Calculated properties

Ba2PdGa3Ge4 [P-4m2, tetragonal]; r²SCAN; average atomic basin volume of barium from Bader analysis 25.6 Å³; average atomic basin volume of palladium from Bader analysis 22.1 Å³; average atomic basin volume of gallium from Bader analysis 19.1 Å³; average atomic basin volume of germanium from Bader analysis 23.0 Å³
Nd2Fe2Si2C [C2/m]; r²SCAN; average atomic basin volume of neodymium from Bader analysis 19.2 Å³; average atomic basin volume of iron from Bader analysis 13.6 Å³; average atomic basin volume of silicon from Bader analysis 20.6 Å³; average atomic basin volume of carbon from Bader analysis 13.3 Å³
BaRhIn6 [P4/mmm]; r²SCAN; Vzz(Ba) 5.82 ×10²¹ V/m²; quadrupole asymmetry parameter for barium 0.00; absolute value of eQV_zz/h at the barium nucleus 33.2 MHz; highest NQR transition frequency for Ba 16.6 MHz; Vzz(Rh) -1.01 ×10²¹ V/m²; quadrupole asymmetry parameter for rhodium 0.00
Sc3ZrSn2 [P-4m2, tetragonal]; r²SCAN; density of states at the Fermi energy 0.27 per eV per atom